Simulation summary

Crystal; Space group; Case; Method; Remark; Result
β-molybdenum digermanide; I4/mmm, #139; -; r²SCAN with spin–orbit coupling; The undoped crystal's own electrons and holes change the coefficient by 10 μV/K or more up to 10²⁰ per cm³ at 300 K, up to 10²¹ at 600 K and up to 10²¹ at 900 K, and the second set's often at heavier doping and lower temperature too. Those values, of which some even have their sign reversed, hang on the overlap, and on giving electrons and holes the same relaxation time. HSE06 gives these bands no gap; "intrinsic carrier concentration ni at T = 300 K 7e+20 cm^-3; intrinsic carrier concentration ni at T = 600 K 7.7e+20 cm^-3; intrinsic carrier concentration ni at T = 900 K 9.2e+20 cm^-3"
Sr2ZnBiP; P21/m; holes; HSE06 with spin–orbit coupling; -; "S (600 K, doping 1e+18 cm⁻³) 408 μV/K; S (600 K, doping 1e+19 cm⁻³) 222 μV/K; S (600 K, doping 1e+20 cm⁻³) 89 μV/K"